formula & space group & method & energy above hull [meV/atom] & cohesive energy [eV/atom] & density [g/cm³] & formation energy with spin-orbit coupling [eV/atom] & lab value \\
\hline
lanthanum hafnium oxide (La$_2$Hf$_2$O$_7$) & No. 36 & r2SCAN meta-GGA & 64 & 7.46 & 7.74 & -3.782 & La2Hf2O7 (pyrochlore, Fd-3m): density = 7.84 g/cm³ \\